Simulation summary

CdCsCuSe2 (Cmme) by PET-OMat-S (machine-learned potential) => formation energy per atom -0.70 eV atom⁻¹
WAlO4 (C2/m) by PET-MAD-S 1.6+D3(BJ) (machine-learned potential) (remark: without LO-TO splitting) => maximum zone-center phonon frequency (no LO-TO splitting) 898 cm⁻¹
zirconium monogermanide (P21/m) by r2SCAN meta-GGA => unit cell dimension a 3.826 Å, b-axis lattice constant 3.871 Å, c-axis length 5.416 Å, D_calc 7.249 g/cm³, mean NN distance 2.684 Å, average nearest-neighbor distance around Zr (CN = 7) 2.839 Å
C3HfZr2 (P3m1) by RS-DDH => calculated minimum direct energy gap 0.729 eV
Cu2Ge2ScY (P3m1) by DFT (PBEsol) => bulk elastic modulus 106 GPa
Al2GaN2P (P3m1) by r²SCAN-L => calculated bandgap energy 0.00 eV
Cd2MgO3SZn (Pm), +1.6% [010] uniaxial strain, lateral dimensions fixed by SevenNet-0 (machine-learned potential) (remark: without LO-TO splitting) => maximum zone-center phonon frequency (no LO-TO splitting) 477 cm⁻¹
InSiTi (Cmcm) by DFT-LDA => electronic density of states near the Fermi level (within about 0.2 eV) 0.507 states/eV per atom